Calculated properties

* SmPS$_4$ [I4$_1$/acd, tetragonal]: DFT-r2SCAN (remark: 4f moments left out) net spin moment 0.00 Bohr magnetons per atom
* V$_{17}$Si$_{40}$ [C222, orthorhombic]: DFT-r2SCAN (remark: the magnetic order is undecided) net spin moment 0.03 Bohr magnetons per atom